Calculated properties

[r²SCAN] VNi6Rh2 in C2/m: V 3d PDOS per atom integrated over occupied states = 3.8, occupied V 3d band centre relative to E_F = -2.68 eV, Ni 3d PDOS per atom integrated over occupied states = 8.8, occupied Ni 3d band centre relative to E_F = -2.19 eV, Rh 4d PDOS per atom integrated over occupied states = 8.3, occupied Rh 4d band centre relative to E_F = -3.26 eV